a CuInP2S6-type CuInP2Se6 monolayer (at -2% biaxial strain, uniform polarization reversal at fixed lattice) was studied in HSE06 on r²SCAN+rVV10 geometries (remark: not checked against measurements; rough at this method's coarser settings; not at this method's own saddle), where its switching barrier equals 76.36 meV per 10-atom cell.
Within HSE06 + transition-state theory with r²SCAN prefactors, hydrogen interstitial (H_i) in a-In-Ga-Zn-O with In:Ga:Zn = 1:3:2 (168-atom sample no. 1) (remark: a learned potential made the glass; the activation energy is too high, to judge by measurements) is found to have a log10 of the defect's diffusivity in cm²/s (at 100 °C, Fermi level at the conduction band minimum, with trapping at charge -1) of -19.1 and a log10 of the defect's diffusivity in cm²/s (at 200 °C, Fermi level at the conduction band minimum, with trapping at charge -1) of -15.4.
Within ωB97M-V/SMD//B3LYP-D4, the second transition state in the aqueous oxidation of the Ga-P bond of Ga(OH)2(H2O)-PH2 (a cluster model of GaP) by H2O2 (3 further explicit waters, etchant at 1 mol/L, multistep oxidation; at this point: H transfer) is found to have a Ga-P Wiberg bond order (bond to the leaving group) of 0.77, an intrinsic atomic orbital charge on the central Ga of 1.15 e and an intrinsic atomic orbital charge on the leaving P of 0.03 e.
Within r2SCAN, Fe_N in cubic N1 Zr1 (Fm-3m, #225) (remark: not checked against measurements) is found to have a solution energy (against bulk Fe and N2) of 6.50 eV.
α-PbO2-type TiO2 with 4 P for Ti and 1 Ti vacancy in 12 formula units (lowest arrangement found, stress-free, space group P1) was studied in r²SCAN+rVV10 (remark: not checked against measurements; the α-PbO2-type cell is probably only metastable; the α-PbO2-type cell is partly reconstructed; the α-PbO2-type cell's phonons weren't tested), where its shortest lattice constant equals 4.735 Å, its middle lattice constant equals 5.376 Å, its longest lattice constant equals 5.600 Å, its volume per formula unit equals 34.65 Å³ and its largest displacement from an ideal site equals 1.58 Å.
Within HISS + one-dimensional multiphonon theory with HSE06 coupling, Li_Al in corundum (Al2O3) (net spin 0 μB at charge 0 and 1 μB at charge -1) (remark: one vibration describes it poorly; other routes probably dominate; such values missed their lab check badly, and real capture can be far faster) is found to have a direct multiphonon capture cross-section at 300 K (hole capture at charge -1) of 1.8e-24 cm².
V_S–Te_S vacancy–substitution complex, coplanar, in isolated monolayer 2H-WS2 was studied in r²SCAN+rVV10 with spin–orbit coupling (remark: such values missed their lab check), where its transition level above valence band (0/-1) equals 1.55 eV, its transition level below conduction band (0/-1) equals 0.17 eV and its transition level relative to the vacuum level (0/-1) equals -4.18 eV.
Within r2SCAN, an In atom (neighbours O at 2.11, 2.14, 2.25, 2.30 and 2.47 Å; H at 1.84 Å; nearest metal In at 3.15 Å; 1.84 Å from the defect) at an O vacancy with one H 2.1 Å away (charge -1; as H on metal; the missing O was bonded to 3 In and 1 Zn; the metals nearest to the vacant site are Zn at 1.7 Å, In at 1.7 Å, In at 2.1 Å, In at 2.6 Å and Zn at 3.6 Å) in amorphous In-Ga-Zn oxide (In:Ga:Zn = 2:1:2) (remark: such values missed their lab check, which had only other elements; a learned potential made the glass; it may ionize in a larger cell; metals trap two of the electrons, and in HSE06 such forms are almost never as stable as charge +1) is found to have a quadrupole coupling C_Q of ¹¹⁵In of -315 MHz and a field-gradient asymmetry η of 0.84.
Within harmonic transition-state theory on RPBE//rev-vdW-DF2, the elementary reaction ZrI4(ads) + SiCl3(ads) → ZrI3(ads) + SiCl3I(ads) on the Si-terminated (021) surface of ZrSi2 in the c < a < b setting (remark: only an estimate, as no saddle converged) is found to have a log10 of the forward rate constant in s⁻¹ (200 °C, per site at unit coverages) of -1.6, a log10 of the forward rate constant in s⁻¹ (300 °C, per site at unit coverages) of 0.8, a log10 of the forward rate constant in s⁻¹ (400 °C, per site at unit coverages) of 2.5 and a log10 of the backward rate constant in s⁻¹ (300 °C, per site at unit coverages) of 6.9.
Within HSE06, the Cl_O–Nb_Zr complex in monoclinic ZrO2 (P21/c, #14) (in its lowest form at each charge) (remark: the supercell may bias an open shell's anisotropy; not checked against measurements) is found to have a slope of the formation energy with tensile biaxial strain in the (001) plane (charge -1, Fermi level at the valence band top) of -244 meV/% and a slope of the formation energy with tensile strain under uniaxial stress along [100] (charge -1, Fermi level at the valence band top) of -57 meV/%.
a single S atom adsorbed on monolayer WSe2 was studied in r²SCAN+rVV10 (remark: this method missed its lab check on barriers; the search for paths was incomplete; a saddle lies slightly off the traced path; assumes that the spin changes freely along the path), where its hopping diffusion barrier in the easiest direction equals 1.199 eV.
An ordered monolayer of the sulfonic acid C8H18O3S (R-SO3H → RSO3* + H*, R = octyl, H* on a surface anion) on bare β-Ga2O3(010) (2.91 molecules per nm², 2 per cell) was studied in rev-vdW-DF2 (remark: this kind of calculation missed its lab check), where its monolayer thickness (from the uncoated surface's top atom to the molecules', not counting H) equals 8.0 Å.
Within r2SCAN, cleavage fracture along a (100) sheet of C_i defects in cubic N1 Ti1 (Fm-3m, #225) (2.79 C per nm² or 1 per 4 primitive cells of the plane, neutral cell, cut between atomic planes 2.12 Å apart, with Ti and N outermost on both sides, with C in the crystal before cleaving) is found to have a Bader charge of C of -0.40 e, a shortest C-N distance of 1.266 Å and an expansion normal to the sheet of 0.38 Å.
SiCl3 adsorbed on Si-terminated NiSi2(111) precovered with 15.6 Ni per nm² (1.15 nm² cell) was studied in rev-vdW-DF2 (remark: this method missed its lab check on clean surfaces), where its formation energy (against HCl(g), SiH4(g) and H2(g)) equals -4.12 eV and its change in adsorption energy from the clean surface (positive if weaker) equals -0.80 eV.
Within ωB97M-V//ωB97X-D3(BJ), gaseous Ni(acac)(CH3) (acac: acetylacetonate) (remark: the singlet is spin-contaminated, so the true gap may be twice this) is found to have an energy of the singlet relative to the triplet of 30.2 kJ/mol.
The Be_Ga–Te_As complex in cubic GaAs (charge 0, C3v symmetry, local vibrational mode: the 2nd highest of 2) was studied in PBEsol at r²SCAN's lattice, where its harmonic wavenumber (64-site cell, one k-point) equals 418 cm-1.